Computed values

Within r2SCAN+rVV10//rev-vdW-DF2, Ir(211) slab with adsorbed atomic Si (remark: the same calculation in rev-vdW-DF2 missed its lab check) is found to have a formation energy w.r.t. SiH₄(g) + H₂(g) of -2.67 eV. H(ads) on Ru(0001) with an existing C₂H₅ coverage of 3.9 nm⁻² (surface cell area 1.02 nm²) was studied in r2SCAN+rVV10//rev-vdW-DF2 (remark: the same calculation in rev-vdW-DF2 missed its lab check on clean surfaces), where its formation energy relative to H₂(g) equals -0.58 eV and its adsorption energy penalty vs. the clean surface (positive = weaker binding) equals 0.15 eV. the F_O defect in amorphous InGaZnO₄ (EF at the CB minimum, chemical potentials set to half the F₂ and O₂ energies, oxygen site previously 1.86 Å from Ga, 1.97 Å from Zn and 2.21 Å from In) was studied in DD-PBE0 (remark: a learned potential made the glass; not checked against measurements; one site in one model; includes a lasting rearrangement of the glass), where its defect formation energy E^f[X^q] for q = -1 equals 0.63 eV. Within RPBE//rev-vdW-DF2, MoHF₄ on the (110) surface of molybdenum (remark: the same calculation in rev-vdW-DF2 missed its lab check; some starts fell apart, so it may be short-lived) is found to have a formation energy E_f with respect to solid molybdenum and gaseous HF and H₂ of -2.99 eV. cyclo[CH(O)CHCHCHCH] adsorbed on Rh(211) was studied in r2SCAN+rVV10//rev-vdW-DF2 (remark: the same calculation in rev-vdW-DF2 missed its lab check; the slab's lower magnetic state isn't used), where its formation energy E_f with respect to gaseous H₂O, CH₄ and H₂ equals 4.97 eV. Within HISS, oxygen vacancy (V_O) close to the interface between amorphous Al₂O₃ and amorphous In₃GaZn₂O₈ (3.2 Å from interface 1 in a-Al₂O₃, coordinated by 3 Al, EF at the a-In₃GaZn₂O₈ VBM, chemical potential referenced to O₂ molecules) (remark: one site in one model; not checked against measurements) is found to have an E^f (q = +1) of 2.63 eV and an E^f (q = 0) of 5.95 eV.